{"compound": "a-Ga-Zn-O (cation ratio Ga:Zn = 1:5)", "system": "Ga atom (with a share of the trapped electrons; neighbours O at 1.89, 1.90 and 1.91 Å; nearest metal Zn at 2.59 Å; 1.6 Å from the defect) at an O vacancy with one H 2.5 Å away (charge -1; as H on metal; the missing O was bonded to 1 Ga and 3 Zn; the metals nearest to the vacant site are Ga at 1.6 Å, Zn at 1.6 Å, Zn at 1.7 Å, Zn at 2.5 Å and Ga at 3.2 Å)", "method": "DFT-r2SCAN", "remark": "such values missed their lab check; a learned potential made the glass; metals trap two of the electrons, and in HSE06 such forms are almost never as stable as charge +1", "nuclear quadrupole coupling constant C_Q of ⁷¹Ga [MHz]": -19.4, "quadrupolar asymmetry": 0.55}
{"compound": "titanium(III) nitride (TiN)", "space_group": "Fm-3m", "system": "vacancy-mediated lanthanum diffusion, substitutional on the Ti site, paired with V_Ti", "method": "DFT-r2SCAN", "remark": "this method missed its lab check", "E_a for diffusion at constant c_v [eV]": 3.22}